crystal	system	method	remark	result
clean Co(0001)	surface Co atom (bonded to H and 9 Co; level with the adsorbate-free surface's top heavy atom; one of 4 alike) beside reacted SiH2Cl2 (split into Cl2Si (on Co) and 2 × H (on Co)), coverage 1.19 per nm²	r2SCAN on r2SCAN+rVV10 geometries	other products may be lower	ground-state Bader charge of Co 0.07 e; atoms-in-molecules (AIM) charge on Co with the core vacancy present and its charge counted -0.06 e; local spin magnetic moment on Co in the ground state 1.82 μB; local spin moment m<sub>s</sub>(Co) with the core hole present 0.47 μB
CoSi<sub>2</sub>(111) without adsorbates, its outer trilayer consisting of one Co plane between two Si planes	surface Co atom (bonded to 7 Si, and to Mo of the adsorbate; 0.2 Å below the adsorbate-free surface's top heavy atom) beside reacted MoF6 (split into F4Mo (on Co and Si) and 2 × F (on Si)), coverage 0.91 per nm²	r2SCAN on r2SCAN+rVV10 geometries	other products may be lower	ground-state Bader charge of Co -1.06 e; atoms-in-molecules (AIM) charge on Co with the core vacancy present and its charge counted -0.80 e